Calculated properties

A surface Hf atom (bonded to 5 O and F, and to Cl of the adsorbate; 3.4 Å below the adsorbate-free surface's top heavy atom) beside reacted Si2Cl6 (split into Cl5FSi2 (with F from the slab, on Hf) and Cl (on Hf)) on amorphous HfO2 bearing 6.7 fluorine atoms per square nanometer (coverage = 0.84/nm2) was studied in r2SCAN+rVV10 (remark: one small patch, and a learned potential made the glass; the surface is metastable, as it has a lower form; other products may be lower), where its shortest bond length Hf-O equals 1.95 Å, its longest bond length Hf-O equals 2.42 Å, its bond length Hf-F equals 2.09 Å and its bond length Hf-Cl (to the adsorbate) equals 3.06 Å.